Simulation summary

Crystal & Symmetry & Functional & Calculated band gap E$_{g}$ [eV] \\
\hline
As$_{4}$CsCuHg$_{5}$Se$_{8}$Te$_{4}$ & I$\bar{4}$ & HSE06 hybrid DFT & 1.77 \\
Al$_{3}$W$_{5}$ & P4/mmm & r2SCAN meta-GGA & 0.00 \\
PdS$_{2}$U & P2$_{1}$/c & HSE06 hybrid DFT & 1.19 \\
Ca$_{4}$CoHf$_{5}$O$_{28}$TaTi$_{5}$ & P1 & r²SCAN+rVV10 & 2.00 \\
F$_{6}$NOSb & I2$_{1}$3 & HSE06 hybrid DFT & 5.35 \\
AgCsSiTe$_{3}$ & Cmme & HSE06 hybrid DFT & 1.66 \\
Cs$_{2}$CuNbTe$_{4}$ & Pca2$_{1}$ & HSE06 hybrid DFT & 1.87 \\
BeCaGe & P$\bar{6}$m2 & r2SCAN meta-GGA & 0.00 \\
B2 MgPd & - & r2SCAN meta-GGA & 0.00 \\
melilite-type Be$_{2}$GeLa$_{2}$O$_{7}$ & - & HSE06 hybrid DFT & 6.01 \\
Cl$_{2}$FIn & Immm & HSE06 hybrid DFT & 4.77 \\
Al$_{2}$F$_{12}$O$_{6}$RhTa$_{3}$ & P$\bar{3}$ & HSE06 hybrid DFT & 4.52 \\